DFT results

a freestanding HfO2 membrane with (101) faces and 8 cation layers, derived from the polar oIII polymorph (Pca2_1) (polar axis ∥ c, 1×2 cell (73 Å²), OH⁻ adsorption on the (+) face and H⁺ adsorption on the (−) face, 3 each per cell) was studied in r2SCAN+rVV10 (remark: not checked against measurements; includes the effect of the field from its faces' net charge), where its excess stress per surface in the direction of the 5.01 Å cell edge (positive values tensile) equals 0.73 N/m, its excess stress per surface transverse to the 5.01 Å cell edge (positive values tensile) equals 6.16 N/m and its excess shear stress per face along the 5.01 Å cell edge (absolute value) equals 0.37 N/m.